compound & symmetry & theory & result & expt. \\
\hline
monoclinic Pt4GaBi5 intermetallic & C2/m & r²SCAN & unscreened Drude plasma frequency ħω_p 4.51 eV; smallest principal value of unscreened ħω_p 3.57 eV; lowest plasmon excitation energy 11.15 eV; LSPR quality factor −ε′/ε″ (λ = 633 nm) 0.29; solar absorptance of an opaque sample 37 %; luminous transmittance of a 10 nm thick film 21 % & - \\
tetragonal yttrium nickel copper carbide Y2NiCuC & P4/mmm & r²SCAN & mean Y Bader volume 15.8 Å^3; mean Ni Bader volume 17.3 Å^3; mean Cu Bader volume 25.9 Å^3; mean C Bader volume 13.3 Å^3 & - \\
Sc2PdGa3 & Fmmm & r²SCAN & density of states at the Fermi level 0.57 per eV per atom & - \\
tetragonal Ta3VMn4 intermetallic & P4/mmm & r²SCAN & mean Ta Bader volume 15.0 Å^3; mean V Bader volume 11.5 Å^3; mean Mn Bader volume 14.1 Å^3 & - \\
Lu5Co4Si14 & P21/c & r²SCAN & 3p orbital population per Si atom (occupied states) 2.8; centre of gravity of the occupied Si 3p states with respect to the Fermi energy -3.99 eV & - \\
AgFeF4 & Cmcm & r2SCAN+U & 4d orbital population per Ag atom (occupied states) 10; DOS-weighted average of E − E_VBM over occupied Ag 4d states -0.67 eV; 3d orbital population per Fe atom (occupied states) 5.5; DOS-weighted average of E − E_VBM over occupied Fe 3d states -6.82 eV; 2p orbital population per F atom (occupied states) 5.7; DOS-weighted average of E − E_VBM over occupied F 2p states -4.17 eV & - \\
hexagonal strontium oxide & P6_3/mmc & r2SCAN shifted to the HSE06 gap & refractive index n (λ → ∞) 1.87; optical dielectric constant 3.49; refractive index at 589 nm 1.90; Δn (long-wavelength limit) 0.002; birefringence (λ = 589 nm) 0.007; Abbe number 33 & SrO (Fm-3m): refractive index 1.871 (at 589 nm); SrO (NaCl type, Fm-3m): electronic permittivity 3.31 \\
triclinic C14H18N6 & P-1 & r2SCAN+rVV10 & 2p orbital population per C atom (occupied states) 2.9; DOS-weighted average of E − E_VBM over occupied C 2p states -4.30 eV; 1s orbital population per H atom (occupied states) 0.7; DOS-weighted average of E − E_VBM over occupied H 1s states -4.56 eV; 2p orbital population per N atom (occupied states) 3.1; DOS-weighted average of E − E_VBM over occupied N 2p states -4.76 eV & - \\
monoclinic sodium calcium uranium chloride Na2CaUCl8 & P2/m & r2SCAN+U & hole mass 2° off the c-axis 17 m0; hole eff. mass (2° from bc-plane normal) 48 m0 & - \\
tetragonal Sc5Pt4In intermetallic & P4/mmm & r²SCAN & R(450 nm) 28 %; R(550 nm) 46 %; R(633 nm) 53 %; R(650 nm) 55 % & - \\
orthorhombic Sr2YCu2AlO7 & Ima2 & r2SCAN+U & net magnetization 0.00 μB per atom & - \\
tetragonal cesium magnesium bismuth phosphide Cs2Mg2BiP & P4mm & HSE06 & computed band gap E_g 1.37 eV & - \\